[PBEsol] NiAl3 in Pnma, cementite-type structure, axes c < a < b, in shear on (010) along [001], other stresses relaxed (remark: the same calculation in r2SCAN missed its lab check): ideal shear strength (first maximum of the true stress) = 9.14 GPa
[r2SCAN] amorphous Ga-Zn oxide (Ga:Zn = 1:1), O atom (of a hydroxyl; neighbours Zn at 1.99 Å (which has 4 O), Zn at 2.01 Å (4 O), Zn at 2.18 Å (3 O); H at 0.992 Å; 0.99 Å from the defect) at interstitial H (charge -1; as a hydroxyl; nearest metals Zn at 2.3 Å, Zn at 2.5 Å, Zn at 2.6 Å, Zn at 2.6 Å and Ga at 2.8 Å) (remark: not checked against measurements; a learned potential made the glass; metals trap two of the electrons; without the cell's charged background, about 0.2 eV higher per unit of positive charge; with the core hole its sign may differ): initial-state ΔBE(O 1s) vs. the O mean in the defect-free film = -0.05 eV, O 1s binding energy shift in the initial-state approximation, relative to the same atom without the defect = 0.40 eV
[HISS] V_Si(H)_2 complex in the near-interface region of Si3N4 on Si(001), depth in Si = 1.2 Å, relative to interface 1 (remark: one site in one model; includes a wider rearrangement of the stack; the carrier is trapped on other atoms nearby; not checked against measurements): energy released on binding 2 free H atoms at constant charge -1 = 5.26 eV, energy released on binding 2 free H atoms at constant charge -2 = 4.77 eV, binding energy relative to 2 free H atoms (positive if bound), Fermi level at mid-gap of Si = 6.74 eV, binding energy relative to 2 free H atoms (positive if bound), Fermi level at the CBM of Si = 5.99 eV
[r2SCAN] Bi migration along the fcc Cu Σ11 (113)[1-10] symmetric tilt GB (remark: this method missed its lab check): energy of substitutional Bi relative to the lowest-energy Bi configuration there = 0.00 eV, energy of the Bi–vacancy complex on Cu sites above the most stable Bi configuration there = 0.05 eV
[HSE06] bixbyite In2O3 in Ia-3, Gd atom occupying an In lattice site (Gd_In), C2 site of the In sublattice, no net charge: Gd–O distance to the 2 nearest O neighbors = 2.22 Å, Gd–O bond-stretching force constant (2 nearest O neighbours) = 6.0 eV/Å², Gd–O distance (3rd to 4th nearest O atoms) = 2.26 Å, Gd–O stretching force constant for the 3rd to 4th nearest O atoms = 5.1 eV/Å², d(Gd–O) for the 5th–6th nearest O atoms = 2.31 Å, radial spring constant between gadolinium and the 5th to 6th closest oxygen atoms = 3.4 eV/Å²
[HSE06] yttrium aluminum garnet (Al5Y3O12), As atom occupying an Y lattice site (As_Y) (remark: the host's gap may be too narrow): charge-state transition level (0/2−) referenced to the VBM = 4.91 eV, charge-state transition level (0/2−) under the CBM = 1.38 eV
[r2SCAN] one H sitting in an O vacancy of amorphous In-Sn oxide having In:Sn = 1:1 (remark: a learned potential made the glass; not checked against measurements; the RPA puts such levels lower in energy; some of its traps are shallow in r2SCAN, and may ionise in a larger cell; leaves out sites that trap nothing; at some sites another trap is over 1 eV lower): std. dev. of the charge-state transition level ε(+1/-1) over sites = 0.43 eV, standard deviation among sites of the charge-state transition level (+1/-1), after any energetically downhill hop in either charge state = 0.38 eV
[r2SCAN] O at an interstitial site in amorphous In-Ga-Zn oxide (In:Ga:Zn = 2:1:2 at. ratio), at a site where it rests at charge 0 as a peroxide ion, with O bonded to Ga at 1.93 Å, In at 2.32 Å, In at 2.50 Å, and O bonded to Ga at 1.99 Å, Zn at 2.05 Å (remark: a learned potential made the glass; not checked against measurements, and a related check on crystals missed; a single hole may be bound too weakly; one site in one model; includes a lasting rearrangement of the glass): charge-state transition level (0/−) under the CBM = 0.52 eV, charge-state transition level (0/−) referenced to the VBM = 0.63 eV
[HSE06 on r2SCAN geometries] bromine-doped In2O3 (Ia-3) containing 9.5×10²⁰ cm⁻³ of substitutional Br_O (2.08% of that sublattice), neutral dopants arranged periodically, fixed undoped r2SCAN cell, without spin-orbit interaction (remark: this method missed its lab check): band-filling shift of the absorption edge for as many electrons in the rigid bands of the dopant-free host = 1.213 eV, optical mass for the same number of electrons added to the frozen bands of the undoped host = 0.375 m0, unscreened Drude plasma frequency of the pure host with equivalent rigid-band electron doping = 1.87 eV
[r2SCAN] CdTe in F-43m, in shear on (110) along [1-10], other stresses relaxed: energy increase ΔE relative to the unsheared crystal at 21% shear strain = 38.4 meV per atom, energy increase ΔE relative to the unsheared crystal at 24.5% shear strain = 51.1 meV per atom, energy increase ΔE relative to the unsheared crystal at 28% shear strain = 65.2 meV per atom, energy increase ΔE relative to the unsheared crystal at 31.5% shear strain = 80.7 meV per atom, energy increase ΔE relative to the unsheared crystal at 35% shear strain = 97.3 meV per atom, energy increase ΔE relative to the unsheared crystal at 38.5% shear strain = 115.8 meV per atom
[ωB97M-V/SMD//B3LYP-D4] the fifth transition state in the aqueous cleavage of the Si-O bond of SiF3-OGa(OH)2(H2O) (a cluster model of a silicate of Ga) by HF, 3 further explicit waters, etchant at 1 mol/L, associative path; at this point: Si-O breaks: Si-O WBO (bond to leaving group) = 0.07, intrinsic atomic orbital (IAO) charge on the Si center = 2.03 e, IAO charge on the leaving O = -0.90 e
[RPBE] Si₂Ge≡Ge• centre near the SiO2/relaxed Si0.5Ge0.5(001) interface, 0.9 Å into the Si0.5Ge0.5 from interface 1, total charge 0, reaction: Ge• + H2S → Ge-SH + H (remark: one path at one site in one model; the released atom ends up bonded, not free; the top is that of the reactants' approach, before the bond breaks; r2SCAN's zero-point terms may not suit the hybrids; not checked against measurements): transition-state energy, E_TS, with the bare neutral dangling bond and H2S in the gas phase as the energy zero = 1.74 eV
[HISS] ZnGaInO4 in P2/m, F atom occupying an O lattice site adjacent to a W atom occupying an In lattice site (F_O–W_In), ordered cation arrangement, In site coordinated by 6 O (mean bond 2.19 Å), O site coordinated by 1 Ga + 3 In (mean bond 2.15 Å), magnetization 1 μB in the +3 charge state and 2 μB in the +2 charge state (remark: the pair isn't bound at some charges; such values missed their lab check): full width at half maximum of the emission band at 0 K for hole capture at charge +2 = 0.41 eV
[rev-vdW-DF2] the reaction Si2H6* → SiH3SiH2* + H* on Si-terminated NbSi2(10-12) precovered with 7.8 CH3O per nm², 1.53 nm² cell (remark: this method missed its lab check on clean surfaces' barriers; the surface itself rearranges; the barrier may be far too high, as the top wasn't joined to the reactant; no saddle, as the path falls straight to the products): energy of the highest point on the proposed path relative to the gas-phase reactant = 0.85 eV
[r2SCAN] tantalum-doped GeO2 in the rutile (P42/mnm) structure (Ta on 2.08% of Ge sites, 7.5×10²⁰ Ta atoms per cm³), periodic dopants in charge state q = 0, undoped lattice parameters from r2SCAN (remark: not checked against measurements): direction-averaged linear strain of the lattice at zero stress = 0.236 %, c-axis strain ε_c for an unconstrained cell = 0.382 %, basal-plane strain upon cell relaxation = 0.162 %, lattice strain Δa/a_0 normalised by the number of dopant atoms per unit volume = 3.16 Å^3, calculated strain-only band gap change ΔE_g on doping = -0.108 eV
[r2SCAN+rVV10] initially bare GaN(10-10), after adsorbing 9.1 HBr per nm², 0.99 nm² cell (remark: a rebuilt layer, which a real surface needn't reach): number of back bonds broken in the simulation cell = 5